[HSE06] m-HfO₂, (In_Hf–In_Hf) defect complex, charge -1, spin 1/2, about C1 symmetry, nucleus: O with 1 Hf at 2.12 Å and 2 In at 2.19 to 2.27 Å, with the most spin (remark: this charge is never the stable one): ¹⁷O principal hyperfine coupling constant (smallest in magnitude) = 81.0 MHz, ¹⁷O principal hyperfine coupling constant (middle by magnitude) = 81.5 MHz, ¹⁷O HFC principal value A_ii (greatest in magnitude) = -298 MHz, core correction A_1c to the ¹⁷O Fermi-contact hyperfine coupling = 108 MHz